Calculations on a S–Sr defect pair (S_O–Sr_Hf) in baddeleyite-type hafnium oxide (charge +1, spin 1/2, on the O site with 3 Hf at a mean 2.08 Å, about C1 symmetry, nucleus: Sr with 6 O at 2.25 to 2.51 Å and 1 S at 2.74 Å, part of the defect, 2.74 Å from the atom with the most spin) with PBEsol on HSE06 geometries (remark: this charge is never the stable one; the isotropic part lacks core polarization) yield an isotropic ⁸⁷Sr hyperfine coupling constant of -0.47 MHz and an axial part (A∥ − A_iso)/2 of the ⁸⁷Sr hyperfine interaction of -2.10 MHz.